DFT results

## cubic La₂Hf₂O₇(110)/hexagonal Ti(0001) stack
r2SCAN+rVV10 results
remark: an idealized interface; this method failed its lab check
ion-clamped inverse interfacial capacitance Ci⁻¹: -0.2 m²/F
added EOT (electronic response only): -0.1 angstrom

## Cmc21 Si2N2O(100) on monolayer MoS2
r2SCAN+rVV10 results
remark: carriers leaked into the film; an idealized interface; this method failed its lab check
ion-clamped inverse interfacial capacitance Ci⁻¹: -0.9 m²/F
added EOT (electronic response only): -0.3 angstrom

## orthorhombic AlGaN₂(010)/fcc Rh(100) stack
r2SCAN+rVV10 results
remark: an idealized interface; this method failed its lab check
ion-clamped inverse interfacial capacitance Ci⁻¹: -1.9 m²/F
added EOT (electronic response only): -0.6 angstrom

## orthorhombic PbZrO₃(001) (distorted by relaxation)/tetragonal TiAl(110) stack
r2SCAN+rVV10 results
remark: carriers leaked into the film; an idealized interface; this method failed its lab check
ion-clamped inverse interfacial capacitance Ci⁻¹: -1.8 m²/F
added EOT (electronic response only): -0.6 angstrom

## P4/nmm LaOCl(001) on Fm-3m Ni(110)
r2SCAN+rVV10 results
remark: an idealized interface; this method failed its lab check
ion-clamped inverse interfacial capacitance Ci⁻¹: -1.3 m²/F
added EOT (electronic response only): -0.4 angstrom

## perovskite LaLuO₃(100)/hexagonal WC(10-10) stack
r2SCAN+rVV10 results
remark: an idealized interface; this method failed its lab check
ion-clamped inverse interfacial capacitance Ci⁻¹: 0.5 m²/F
added EOT (electronic response only): 0.2 angstrom

## tetragonal BiOCl(001)/tetragonal MoO₂(100) stack
r2SCAN+rVV10 results
remark: an idealized interface; this method failed its lab check
ion-clamped inverse interfacial capacitance Ci⁻¹: 12.4 m²/F
added EOT (electronic response only): 4.3 angstrom

## cubic HfO₂(110) (distorted by relaxation)/cubic Fe(110) stack
r2SCAN+rVV10 results
remark: an idealized interface; this method failed its lab check
ion-clamped inverse interfacial capacitance Ci⁻¹: -0.9 m²/F
added EOT (electronic response only): -0.3 angstrom

## cubic HfO₂(111) (distorted by relaxation)/cubic TaN(100) stack
r2SCAN+rVV10 results
remark: an idealized interface; this method failed its lab check
ion-clamped inverse interfacial capacitance Ci⁻¹: -0.3 m²/F
added EOT (electronic response only): -0.1 angstrom

## hexagonal BN(0001)/monolayer WSe₂ stack
r2SCAN+rVV10 results
remark: an idealized interface; this method failed its lab check
ion-clamped inverse interfacial capacitance Ci⁻¹: 8.7 m²/F
added EOT (electronic response only): 3.0 angstrom

## tetragonal MgF₂(100)/bcc W(110) stack
r2SCAN+rVV10 results
remark: an idealized interface; this method failed its lab check
ion-clamped inverse interfacial capacitance Ci⁻¹: 0.7 m²/F
added EOT (electronic response only): 0.2 angstrom

## P21 HfZrO4(10-2) on Fm-3m CoSi2(110)
r2SCAN+rVV10 results
remark: an idealized interface; this method failed its lab check
ion-clamped inverse interfacial capacitance Ci⁻¹: 1.6 m²/F
added EOT (electronic response only): 0.5 angstrom

## ferroelectric orthorhombic HfO₂(100)/cubic TaC(100) stack
r2SCAN+rVV10 results
remark: an idealized interface; this method failed its lab check
ion-clamped inverse interfacial capacitance Ci⁻¹: 0.4 m²/F
added EOT (electronic response only): 0.1 angstrom

## P63/m Si3N4(0001) on Fm-3m CoSi2(111)
r2SCAN+rVV10 results
remark: an idealized interface; this method failed its lab check
ion-clamped inverse interfacial capacitance Ci⁻¹: 0.4 m²/F
added EOT (electronic response only): 0.1 angstrom

## trigonal Mg(OH)₂(0001)/hexagonal Ru(0001) stack
r2SCAN+rVV10 results
remark: an idealized interface; this method failed its lab check
ion-clamped inverse interfacial capacitance Ci⁻¹: -0.6 m²/F
added EOT (electronic response only): -0.2 angstrom

## P41212 TeO2(101) on Fm-3m ZrN(100)
r2SCAN+rVV10 results
remark: an idealized interface; this method failed its lab check
ion-clamped inverse interfacial capacitance Ci⁻¹: 1.1 m²/F
added EOT (electronic response only): 0.4 angstrom